Simulation summary

Compound & Space group & Functional & Result & experimental value \\
\hline
Ac2C2N4O & C2/c & DFT (r2SCAN) & electron effective mass at 7° from the normal to the ab plane 0.72 mₑ; electron effective mass m_e* at 7° from a 1.1 mₑ; b-axis electron effective mass 2.1 mₑ & - \\
Al2CaTe4 & Cccm & r2SCAN+rVV10 & Al 3p electron count per atom (filled states) 1.8; Te 5s electron count per atom (filled states) 1.7; DOS-weighted average of E − E_VBM over occupied Te 5s states -10.57 eV; Te 5p electron count per atom (filled states) 4.6; DOS-weighted average of E − E_VBM over occupied Te 5p states -2.06 eV & - \\
InPtTh & P-62m & DFT (r2SCAN) & bulk modulus 123 GPa & - \\
Rh2InAl & P4/mmm & DFT (r2SCAN) & atomic volume 14.8 Å3/atom & - \\
Hf5Sb9 & P4/n & DFT (r2SCAN) & DOS at the Fermi level (SOC included) 0.34 per eV per atom & - \\
Pt2Si4Y3 & C2/m & DFT (r2SCAN) & stiffness coefficient c46 -5.1 GPa & - \\
Ba6ORh & P-31m & r2SCAN+rVV10 & stiffness coefficient c11 20.3 GPa; stiffness coefficient c12 6.4 GPa; stiffness coefficient c13 3.7 GPa; stiffness coefficient c33 44.6 GPa; stiffness coefficient c44 2.6 GPa; stiffness coefficient c15 3.0 GPa & - \\
NaVWO6 & Cm & r2SCAN + SOC & valence-band spin splitting Δ_v 11 meV; magnitude of the conduction-band spin splitting 20 meV & - \\
KMoO5Sb & P21/c & r2SCAN + SOC & valence-band spin splitting Δ_v 0.00 meV; valence-band spin-splitting strength α_v 0.00 eV Å; magnitude of the conduction-band spin splitting 0.00 meV; conduction-band spin-splitting coefficient α 0.00 eV Å & - \\
ScZr3 & Imm2 & DFT (r2SCAN) & 450 nm reflectance 60 %; 550 nm reflectance 63 %; 633 nm reflectance 61 %; 650 nm reflectance 60 % & - \\
Cu6PaO8Cl & Fm-3m & DFT (r2SCAN) & valence-band separation E_v1 − E_v2 within the VBM spin channel 0.39 eV & - \\
GdScSi & I4/mmm & DFT (r2SCAN) & V_zz(Gd) -4.34 ×10²¹ V/m²; asymmetry parameter of the electric field gradient at Gd 0.00; size of the Gd NMR quadrupolar coupling C_Q 133 MHz; highest ν_NQR(Gd) 66.6 MHz; V_zz(Sc) 2.11 ×10²¹ V/m²; asymmetry parameter of the electric field gradient at Sc 0.91 & - \\
Cr5SiV6 & Immm & DFT (r2SCAN) & plasma frequency ω_p 3.47 eV; root-mean-square Fermi velocity 2.83 ×10⁵ m/s; product of resistivity and mean free path 12.3 ×10⁻¹⁶ Ω m²; lowest plasma frequency ω_p 3.11 eV; maximum plasma energy ħω_p 4.02 eV; resistivity–mean free path product along the best axis 9.23 ×10⁻¹⁶ Ω m² & - \\
Bi9Si6O26 & P1 & r2SCAN shifted to the HSE06 gap & theoretical absorption threshold measured from the band-gap energy 0.12 eV; optical absorption edge at 10 μm⁻¹ (direct transitions only) 5.25 eV; absorption coefficient at 589 nm from direct transitions 2.9 per μm; ideal PCE at 0.5 μm absorber thickness (direct transitions only) 18.3 % & - \\
AlCa3FeHf2O12Si & I-42d & r2SCAN+U & net spin moment 0.00 Bohr magnetons per atom & - \\
genthelvite (Be3O12SSi3Zn4) & - & DFT (r2SCAN) & modulus of rigidity 59.5 GPa; modulus of elasticity 156 GPa; Poisson's ratio σ 0.31; mass density 3.73 g/cm³; incompressibility K 136 GPa; elastic anisotropy index Aᵁ 0.09 & density 3.66 g/cm³ (genthelvite) \\